Calculated properties

crystal  symmetry  case  method  remark  result
tetragonal ZnInOsTa  P4mm, no. 99  at 8 gigapascals  GGA-PBEsol  -  electronic density of states near the Fermi level (within about 0.2 eV) 0.640 states/eV per atom; average Fermi velocity 4.395 10⁵ m/s
SnSi3C2Ge2  Pmm2  +1.5% uniaxial strain along [010]  GGA-PBEsol  -  electronic density of states near the Fermi level (within about 0.2 eV) 0.221 states/eV per atom; ΔE vs. the undeformed cell 1.598 meV/atom; uniaxial stress (+ tensile, − compressive) 2.073 GPa
trigonal CoAuAs2  P-3m1, no. 164  under biaxial strain of -1.5% in the (10-10) plane  GGA-PBE  -  electronic density of states near the Fermi level (within about 0.2 eV) 0.685 states/eV per atom; average Fermi velocity 4.122 10⁵ m/s; ΔE vs. the undeformed cell 2.644 meV/atom; mean in-plane stress σ∥ (positive = tensile) -1.756 GPa
monoclinic WMn3P2As2  Pm, no. 6  under biaxial strain of +3.6% in the (001) plane  r²SCAN  -  electronic density of states near the Fermi level (within about 0.2 eV) 0.434 states/eV per atom; DOS spin polarization near EF 8.68 %; maximum local spin moment 2.727 μ_B
orthorhombic InAlZn3Pt3  Amm2, no. 38  -  PW91  -  electronic density of states near the Fermi level (within about 0.2 eV) 0.284 states/eV per atom
monoclinic Cu2Au3Pd2Si3  P2/m, no. 10  ε = +1.6% along [010], all other strain components zero  GGA-PBE  doubtful: the k-mesh, or the interpolation on it, may be too coarse  electronic density of states near the Fermi level (within about 0.2 eV) 0.316 states/eV per atom
tetragonal ZnPtLi2  P4/mmm, no. 123  -  GGA-PBEsol  -  electronic density of states near the Fermi level (within about 0.2 eV) 0.367 states/eV per atom
monoclinic W2NbCN2  Cm, no. 8  under biaxial strain of -0.75% in the (001) plane  GGA-PBEsol  -  electronic density of states near the Fermi level (within about 0.2 eV) 0.301 states/eV per atom; ΔE vs. the undeformed cell 2.885 meV/atom; mean in-plane stress σ∥ (positive = tensile) -5.895 GPa
hexagonal Ga2NP  P-6m2, no. 187  fixed Al2NP cell  PBE+D3(BJ)  doubtful  electronic density of states near the Fermi level (within about 0.2 eV) 0.053 states/eV per atom
hexagonal FeNi  P-6m2, no. 187  -1.6% uniaxial deformation along [1-100]  GGA-PBEsol  doubtful  electronic density of states near the Fermi level (within about 0.2 eV) 0.881 states/eV per atom
orthorhombic CuInOTe  Pmm2, no. 25  at 0.5 gigapascals  RPBE+D3  -  electronic density of states near the Fermi level (within about 0.2 eV) 0.307 states/eV per atom; average Fermi velocity 4.007 10⁵ m/s
tetragonal InPt5Si  P4/mmm, no. 123  -  r²SCAN  -  electronic density of states near the Fermi level (within about 0.2 eV) 0.389 states/eV per atom